Computed values

1. barium palladium silicide BaPd3Si5 in C2/m: r²SCAN total magnetic moment per atom 0.00 μB per atom
2. sodium iron iridium oxide Na2FeIrO6 in P2_1/c: r2SCAN+U total magnetic moment per atom 0.30 μB per atom
3. ScSb3S6 in P21/m: r2SCAN+rVV10 total magnetic moment per atom 0.00 μB per atom
4. Cs2ErInBr4Cl2 in P2_1/c: r2SCAN+rVV10 (remark: 4f moments left out) total magnetic moment per atom 0.00 μB per atom
5. Co3Ni3Cu intermetallic in P2/m: r²SCAN (remark: the magnetic order is undecided) total magnetic moment per atom 0.00 μB per atom
6. ScAg2Sn intermetallic in P3m1: r²SCAN total magnetic moment per atom 0.00 μB per atom
7. samarium europium nickel carbide Sm4EuNi3C in Pmmm: r²SCAN (remark: 4f moments left out) total magnetic moment per atom 0.00 μB per atom
8. NbMn2 intermetallic in I4/mmm: r2SCAN+rVV10 total magnetic moment per atom 0.00 μB per atom